Simulation summary

At the PET-MAD-S 1.6 (machine-learned potential) level, LiZn2GaPb (I-4m2) (on the lattice of LiZn2GaAl) shows a lowest optical-branch frequency at the BZ center (negative for an imaginary mode) of 49.54 cm-1. At the DFT (r2SCAN) level, Li2GeMoN4 (I-4) (-1% equibiaxial strain in (001)) shows a lowest optical-branch frequency at the BZ center (negative for an imaginary mode) of 242.2 cm-1. According to hybrid DFT (HSE06), AlCuNi2 (I4/mmm) (+1% (001) biaxial strain, out-of-plane dimension fixed) has a lowest optical-branch frequency at the BZ center (negative for an imaginary mode) of 187.6 cm-1. At the DFT (r2SCAN) level, CaBa2Se3 (P-3m1) shows a lowest optical-branch frequency at the BZ center (negative for an imaginary mode) of 62.93 cm-1, an average lattice thermal conductivity at room temperature of 3.541 W/m-K, a lattice thermal conductivity κ⊥ (normal to c) at room temperature of 3.582 W/m-K, a κph ∥ c at room temperature of 3.459 W/m-K and a mean κ_lat of the monoisotopic crystal at room temperature of 3.613 W/m-K. According to PET-MAD-S 1.6 (machine-learned potential), GePb2Si2C4Sn (P1) (uniaxial strain ∥ [001]: -0.5%) has a lowest optical-branch frequency at the BZ center (negative for an imaginary mode) of 85.36 cm-1. According to hybrid DFT (HSE06), PtRh (P4/nmm) has a lowest optical-branch frequency at the BZ center (negative for an imaginary mode) of 86.54 cm-1. At the DFT (PBEsol) level, AlYF6 (Fm-3m) shows a lowest optical-branch frequency at the BZ center (negative for an imaginary mode) of 23.25 cm-1, a mean electronic dielectric constant ε∞ of 1.968, a directionally averaged long-wavelength refractive index of 1.403 and an extraordinary minus ordinary refractive index of 0.000. At the DFT (r2SCAN) level, Ru2Pt3 (R-3m) (+2.4% biaxial strain in the (0001) plane, other dimensions held) shows a lowest optical-branch frequency at the BZ center (negative for an imaginary mode) of 47.01 cm-1. At the Stillinger-Weber (force field) level, ZnHg2CdS4 (Cm) (uniaxial strain ∥ [100]: -0.5%) shows a lowest optical-branch frequency at the BZ center (negative for an imaginary mode) of 62.44 cm-1. At the CHGNet 0.3.0 (machine-learned potential) level, Zn4CdSe4Te (R3m) (under 2 GPa pressure) shows a lowest optical-branch frequency at the BZ center (negative for an imaginary mode) of 15.86 cm-1. At the DFT (r2SCAN) level, InAlBi2 (R3m) (on the lattice of InAlSb2) shows a lowest optical-branch frequency at the BZ center (negative for an imaginary mode) of 14.29 cm-1. At the DFT (LDA) level, PtHfSSe3 (P3m1) shows a lowest optical-branch frequency at the BZ center (negative for an imaginary mode) of 30.11 cm-1.